First-principles data

ordered TiW₀.₅Mo₀.₅Si₂ [Pmm2], +1.5% biaxial strain in the (001) plane; MACE-MPA-0 (machine-learned potential) (remark: doubtful: it relaxed to a cell whose proportions differ from the given one's by over 8%); total energy per atom referenced to zero strain 5.199 meV per atom; avg. in-plane stress (+ = tension) 3.835 GPa
MoSe₂, sheet, -1% biaxial strain in its plane; PBE; CBM depth below vacuum 3.71 eV